compound  symmetry  theory  Debye characteristic temperature from elastic data [K]
Pb6S5Te  C2/m  rev-vdW-DF2  208.3
Sc8Si3C3  C2  DFT-PBEsol  481.3